Calculated properties

Within DFT (LDA), Cd2SeTe (P4/nmm) (started as P4/nmm) is found to have a density of states within about 0.2 eV of the Fermi level of 0.382 states/eV per atom.
Sn5Si3 (P3m1) was studied in DFT-PBE, where its density of states within about 0.2 eV of the Fermi level equals 0.164 states/eV per atom.
Within AM05, Sn3Ge2 (P4/mbm) (-0.5% [110] uniaxial strain) is found to have a density of states within about 0.2 eV of the Fermi level of 0.468 states/eV per atom.
PbInPt (Imma) was studied in SCAN, where its density of states within about 0.2 eV of the Fermi level equals 0.250 states/eV per atom.
Within DFT-PBEsol, Ir3Co (Pmmm) (using the CoCu3 cell parameters) is found to have a density of states within about 0.2 eV of the Fermi level of 1.006 states/eV per atom.
Within DFT (LDA), CuCa2SbO4 (P4/mmm) (under an applied pressure of 15 GPa) is found to have a density of states within about 0.2 eV of the Fermi level of 0.172 states/eV per atom.
Co2Cu2Al (Imm2) (-1.5% uniaxial strain along [100], other dimensions held) was studied in optB88-vdW, where its density of states within about 0.2 eV of the Fermi level equals 0.655 states/eV per atom, its spin polarisation near the Fermi level equals -36.47 % and its largest spin moment on one atom equals 1.381 μB.
Within WC, bcc Fe (-3.6% [001] uniaxial strain) is found to have a density of states within about 0.2 eV of the Fermi level of 0.963 states/eV per atom, a mean Fermi velocity of 4.201 10⁵ m/s, a spin polarisation near the Fermi level of 40.47 % and a largest spin moment on one atom of 2.081 μB. Measurements on unstrained Fe (Im-3m) find an ordered moment of 2.2 μB (for Fe, polarized neutron diffraction).
Within DFT-PBEsol, cubic CoO (Fm-3m) (remark: not the ground state; doubtful) is found to have a density of states within about 0.2 eV of the Fermi level of 1.806 states/eV per atom, an elastic constant C11 of 231.7 GPa and an elastic constant C12 of 166.5 GPa. As measured, it has a C11 of 261.23 GPa (single crystal, 298 K) and a C12 of 145 GPa (298 K).
ZrTe2 (P-3m1) (+1.5% (0001) biaxial strain, out-of-plane dimension fixed) was studied in PBE+D3(BJ), where its density of states within about 0.2 eV of the Fermi level equals 0.320 states/eV per atom, its mean Fermi velocity equals 4.927 10⁵ m/s, its energy relative to the unstrained cell equals 3.552 meV/atom and its mean in-plane stress, positive in tension equals 1.299 GPa.
RuNbO4 (Cmmm) (biaxially strained by +1% in the (010) plane) was studied in TPSS, where its density of states within about 0.2 eV of the Fermi level equals 0.640 states/eV per atom.
Within RPBE, Ni3Pd3FeMn (Amm2) (biaxially strained by +3% in the (001) plane) is found to have a density of states within about 0.2 eV of the Fermi level of 0.759 states/eV per atom, a spin polarisation near the Fermi level of -54.43 %, a largest spin moment on one atom of 3.796 μB, an energy relative to the unstrained cell of 12.10 meV/atom and a mean in-plane stress, positive in tension of 4.492 GPa.
BiHgLi2 (F-43m) (using the Li2AuBi cell parameters) was studied in WC, where its density of states within about 0.2 eV of the Fermi level equals 0.537 states/eV per atom and its mean Fermi velocity equals 5.525 10⁵ m/s.
CuPtCo (P3m1) (biaxially strained by +4.5% in the (0001) plane) was studied in DFT-r2SCAN, where its density of states within about 0.2 eV of the Fermi level equals 0.816 states/eV per atom, its mean Fermi velocity equals 3.678 10⁵ m/s, its spin polarisation near the Fermi level equals -57.20 % and its largest spin moment on one atom equals 2.178 μB.
Within DFT-PBE, Heusler SnNi2Mn is found to have a density of states within about 0.2 eV of the Fermi level of 0.655 states/eV per atom, a mean Fermi velocity of 4.509 10⁵ m/s, a spin polarisation near the Fermi level of -27.31 % and a largest spin moment on one atom of 3.566 μB.
Co3MoGe4 (R3) was studied in WC, where its density of states within about 0.2 eV of the Fermi level equals 0.817 states/eV per atom, its spin polarisation near the Fermi level equals -12.54 % and its largest spin moment on one atom equals 0.231 μB.
Within DFT (LDA), TaN (P-62m) (-3% biaxial strain in the (0001) plane, other dimensions held) is found to have a density of states within about 0.2 eV of the Fermi level of 0.086 states/eV per atom, an energy relative to the unstrained cell of 54.36 meV/atom and a mean in-plane stress, positive in tension of -28.18 GPa.
Within DFT-PBEsol, SrAg4AsSb (R3m) (-2.4% uniaxial strain along [0001]) is found to have a density of states within about 0.2 eV of the Fermi level of 0.142 states/eV per atom, an energy relative to the unstrained cell of 2.913 meV/atom and a uniaxial stress, positive in tension of -1.814 GPa.
fluorite-type PtSn2 (Fm-3m) was studied in MS2, where its density of states within about 0.2 eV of the Fermi level equals 0.317 states/eV per atom and its mean Fermi velocity equals 9.007 10⁵ m/s.
A 2D sheet of ReMo2S5Se (uniaxial Δa/a0 = +1%, with a the shortest lattice vector) was studied in WC, where its density of states within about 0.2 eV of the Fermi level equals 0.455 states/eV per atom.
Within DFT-PBE, PdSe (Fm-3m) is found to have a density of states within about 0.2 eV of the Fermi level of 0.603 states/eV per atom, a mean Fermi velocity of 9.106 10⁵ m/s and an energy relative to the P42/m structure of 126.2 meV/atom.
Sc2NbMg (Pmm2) (under an applied pressure of 8 GPa) was studied in DFT-PBE, where its density of states within about 0.2 eV of the Fermi level equals 1.130 states/eV per atom.
In2NAs (P3m1) (biaxially strained by -1% in the (0001) plane) was studied in DFT-PBE, where its density of states within about 0.2 eV of the Fermi level equals 0.209 states/eV per atom, its energy relative to the unstrained cell equals 1.871 meV/atom and its mean in-plane stress, positive in tension equals -1.230 GPa.
Ru2ScRbO6 (I-42m) was studied in DFT-PBEsol, where its density of states within about 0.2 eV of the Fermi level equals 0.593 states/eV per atom.
NiFe3B4 (Imm2) was studied in DFT-PBEsol, where its density of states within about 0.2 eV of the Fermi level equals 0.532 states/eV per atom, its spin polarisation near the Fermi level equals -54.89 % and its largest spin moment on one atom equals 1.345 μB.
BeAl (P-6m2) (at 8 GPa) was studied in r2SCAN+D3(BJ), where its density of states within about 0.2 eV of the Fermi level equals 0.360 states/eV per atom.
Within DFT-PBEsol, AlAgTe2 (P-3m1) (biaxially strained by +1.5% in the (0001) plane) is found to have a density of states within about 0.2 eV of the Fermi level of 0.177 states/eV per atom, a mean Fermi velocity of 4.333 10⁵ m/s, an energy relative to the unstrained cell of 2.207 meV/atom and a mean in-plane stress, positive in tension of 1.063 GPa.
VN (P6_3/mmc) (biaxially strained by +1% in the (0001) plane) was studied in DFT-PBEsol, where its density of states within about 0.2 eV of the Fermi level equals 0.417 states/eV per atom, its mean Fermi velocity equals 2.886 10⁵ m/s, its energy relative to the unstrained cell equals 3.837 meV/atom and its mean in-plane stress, positive in tension equals 7.231 GPa.
Within DFT (LDA), TaSi3C2Ge2 (Cmm2) (under an applied pressure of 5 GPa) is found to have a density of states within about 0.2 eV of the Fermi level of 0.321 states/eV per atom.
Within DFT-PBEsol, CrWSb2 (P-6m2) (remark: not the ground state) is found to have a density of states within about 0.2 eV of the Fermi level of 0.671 states/eV per atom, a mean Fermi velocity of 2.810 10⁵ m/s, a spin polarisation near the Fermi level of -2.01 % and a largest spin moment on one atom of 2.617 μB.
Within DFT-PBE, FeB-type TiSi (Pnma) is found to have a density of states within about 0.2 eV of the Fermi level of 0.296 states/eV per atom.
Within DFT (LDA), NiPtCoMn (Pmm2) (biaxially strained by -0.5% in the (100) plane) is found to have a density of states within about 0.2 eV of the Fermi level of 1.444 states/eV per atom, a mean Fermi velocity of 1.941 10⁵ m/s, a spin polarisation near the Fermi level of -0.34 % and a largest spin moment on one atom of 3.010 μB.